Within r²SCAN ΔSCF on r²SCAN+rVV10 geometries, a surface Zn atom (bonded to H and 3 O; 0.3 Å above the adsorbate-free surface's top heavy atom) beside reacted GeH4 (split into GeH3 (on O) and H (on Zn)) on clean (10-10) surface of wurtzite ZnO (surface coverage 0.75 nm⁻²) (remark: its lab check passed, but had no case like this; its calibration, in a metal, may not carry over; other products may be lower) is found to have a Zn 2p3/2 binding energy (referenced to the vacuum level of the adsorbate-free surface, calibrated to one measured line) of 1026.51 eV.